Simulation summary

Calculations on Hf₃In₄O₁₂ (201̄) in #2 with r²SCAN yield an E_surf of 1.08 J/m2.

Calculations on Ta₂TiO₇ in #15 (ion: H, by: interstitial, directions: 1) with r²SCAN (on a learned potential's structures, which DFT didn't relax again where its forces were small, with any size correction from that potential's own relaxations) yield a migration energy E_m of H_i along the easiest route of 0.64 eV.

Calculations on the (103) surface of TaNb4C5 in Immm with r²SCAN yield a workfunction of 3.68 eV.

Calculations on Cr2TiN2H in P-3m1 with r²SCAN yield a shear modulus G of 116 GPa and a Young's modulus of 282 GPa.

With r²SCANh, we obtain for AuGa31As8P24 in R3m an E_f of -0.48 eV atom⁻¹.

With r²SCAN, we obtain for PdNiO₃ in #14 a bulk modulus of 218 GPa.

Calculations on the (21-30) surface of LaCo3Pt2 in P6/mmm with r²SCAN yield an E_surf of 1.52 J/m2.

With r²SCAN, we obtain for MnCuS₂ in #33 an E_f of -0.68 eV atom⁻¹.

Calculations on ZnMg₃Te₄ (010) in #31 with r²SCAN+rVV10 yield an electron affinity at the semilocal level of 3.33 eV and a semilocal ionisation potential IP = E_vac − E_V of 6.05 eV.

Calculations on Tl4PbTe3 in I4/mcm with r²SCAN+rVV10 yield a shear modulus G of 18 GPa and a Young's modulus of 46 GPa.

With r²SCAN, we obtain for Pr₁₀Ge₆O₂₇ (100) in #1 (remark: may be polar) an E_surf of 1.39 J/m2.

Calculations on YNaK₂F₆ in #14 with HSE yield a theoretical E_g (direct) of 9.18 eV.

Calculations on Hf₂Y (101̄1) in #191 with r²SCAN yield an E_surf of 1.57 J/m2.

Calculations on La14Zn10O31 in Pm with r²SCAN+U yield a mass density of 6.70 g/cm3.

With r²SCAN, we obtain for V2O5 in P4/n a shear modulus G of 31 GPa and a Young's modulus of 69 GPa.

With r²SCAN, we obtain for Sr2Be3Al2O8 in Pmn21 an atomic volume of 11.0 A^3/atom.